In-Ga-Zn oxide (amorphous, 1:4:1 metal atomic ratio), Ga atom (bonded to 4 O; 3.98 Å from the defect) at interstitial H (charge +1; as a hydroxyl; nearest metals Zn at 2.4 Å, Ga at 2.6 Å, In at 2.7 Å, Ga at 2.9 Å and Ga at 3.3 Å) by DFT (r2SCAN) (remark: such values missed their lab check; a learned potential made the glass) → ⁷¹Ga QCC (C_Q) -12.5 MHz, η (EFG) 0.38
zinc(II) oxide (ZnO), Al interstitial (Alᵢ), +3 charge state, 1 × 10²⁰ defects per cm³, excluding phonon scattering by free carriers by r2SCAN + T-matrix and Boltzmann transport (remark: this method missed its lab check on dopants that give free carriers; the defect's scattering is probably a little low; the longest shear waves are probably too slow; rough, as an atom is too loosely held to be harmonic; its structure depends on the supercell's size) → average phonon-defect scattering rate at 0.5 THz 0.31 ns⁻¹, average phonon-defect scattering rate at 1 THz 7.1 ns⁻¹
GaN(101̄0) with all Ga on-top sites singly occupied by NH₂ and all N on-top sites by H, gain peak (mostly the antisymmetric N-H stretch of hydrogen-bonded NH2 bonded to Ga) in the infrared difference spectrum (after less before, reacting groups only, field normal to the surface, 20 cm-1 line width) of the step N-H* + SiMe3(NMe2) → N-SiMe3* + HNMe2, 1.0 nm² supercell by r2SCAN+rVV10 (remark: the product may have lower forms) → ν̃_harm 3550 cm⁻¹
trigonal Pt-Al compound Pt₂Al₃ (P3̄m1), free-standing wire, 0.98 nm across and running along [21̄1̄0],, longitudinal transport at 300 K, one 20-atom Al₁₂Pt₈ unit per period by PBEsol on rescaled r2SCAN geometries (remark: not checked against measurements; partly reconstructed from the ideal cut) → ballistic conductance G_b with E_F shifted by -0.2 eV 6.57 G₀, ballistic conductance G_b with E_F shifted by -0.1 eV 8.45 G₀, ballistic conductance G_b with E_F shifted by +0.1 eV 5.82 G₀, ballistic conductance G_b with E_F shifted by +0.2 eV 5.92 G₀